Q: What does RPBE give for the (0001) surface of Sc9Hf4Al7C16 [R3m]?
A: The adsorption energy of atomic carbon at the GGA-RPBE level is 3.00 eV.

Q: What does r²SCAN+U give for Ba16LaCu7TaTe7O48 [Cmmm]?
A: The E_f is -2.25 eV atom⁻¹.

Task: estimate the r2SCAN meta-GGA result for HfPd₅Mg₆Br₃₆ [C2].
Answer: bulk modulus K 12 GPa

Task: estimate the r2SCAN meta-GGA result for ZnCu₂SiTe₃S [Cm].
Answer: volumetric mass density 5.46 g/cm³, signed distance to the hull of all other phases (positive above) 48 meV/atom and energy of cohesion 3.27 eV atom⁻¹

Task: estimate the r²SCAN+rVV10 result for SnNa₂Se₃ [Cmc2₁].
Answer: bulk modulus K 24 GPa

Task: estimate the HSE06 hybrid DFT result for ThAl₂CaO₆ [Pmc2₁].
Answer: calculated smallest direct gap 6.52 eV and calculated band gap including spin-orbit coupling 6.37 eV

Q: What does r2SCAN meta-GGA give for Nb₈Sr₃CsO₁₆ [P2₁/m]?
A: The average volume per atom is 14.1 Å³/atom.

Task: estimate the r²SCAN+U result for AuCo₇As₁₆O₄₈ [C2/m].
Answer: volumetric mass density 5.88 g/cm³ and signed distance to the hull of all other phases (positive above) 16 meV/atom

Task: estimate the r2SCAN meta-GGA result for InIrTi₂ [I4/mmm].
Answer: volumetric mass density 9.51 g/cm³, signed distance to the hull of all other phases (positive above) 47 meV/atom, energy of cohesion 5.31 eV atom⁻¹ and DOS at EF 0.56 per eV per atom

In the lab, Si3N4 (amorphous) shows a band gap of 5.0 eV (approximate value).
Q: What does DD-r²SCANH give for β-Si3N4 [P63/m]?
A: The calculated Eg is 6.97 eV.

Q: What does r²SCAN+rVV10 give for InGa₃B₄O₁₂ [C2/c]?
A: The E_f is -2.36 eV atom⁻¹.

Q: What does r2SCAN meta-GGA give for Al₁₆GeAs₁₅ [I4̄3m]?
A: The net magnetic moment μ is 0.00 μB/atom.